Calculated properties

r2SCAN+rVV10 gives ZrSiTe4 [Cmc21] a u_rms(Te) along a at 298 K of 0.101 Å, a r.m.s. amplitude of vibration of tellurium parallel to the b axis at 298 K of 0.109 Å and an rms displacement of Te along c at 298 K of 0.101 Å.

r2SCAN+SOC predicts that Y4N2Te2Se [C2/m] (remark: The undoped crystal's own electrons and holes change the coefficient by 10 μV/K or more up to 10¹⁸ per cm³ at 600 K and up to 10¹⁹ at 900 K, and the second set's often at heavier doping and lower temperature too. Those values hang on the gap, and on giving electrons and holes the same relaxation time. r2SCAN usually makes a gap too narrow. HSE06 gives these bands a gap of 1.05 eV) has an intrinsic σ/τ along the most conductive axis at 600 K of 0.026 ×10¹⁸ per Ω m s, an intrinsic σ/τ along the most conductive axis at 900 K of 0.45 ×10¹⁸ per Ω m s, a second-highest principal conductivity over scattering time at 600 K without doping of 0.0034 ×10¹⁸ per Ω m s, a second-highest principal conductivity over scattering time at 900 K without doping of 0.054 ×10¹⁸ per Ω m s, a lowest principal conductivity over scattering time at 600 K without doping of 0.0018 ×10¹⁸ per Ω m s and a lowest principal conductivity over scattering time at 900 K without doping of 0.030 ×10¹⁸ per Ω m s.

r2SCAN+SOC predicts that n-type conduction in Y2SiO5 [#14] has a peak thermoelectric power factor per relaxation time at 300 K of 4.2 ×10¹⁰ W/(m K² s), a peak thermoelectric power factor per relaxation time at 600 K of 10 ×10¹⁰ W/(m K² s) and a peak thermoelectric power factor per relaxation time at 900 K of 15 ×10¹⁰ W/(m K² s).

r²SCAN gives cubic InP [#216] a Fröhlich α for holes of 0.29 and a dimensionless Fröhlich coupling strength for conduction electrons of 0.12.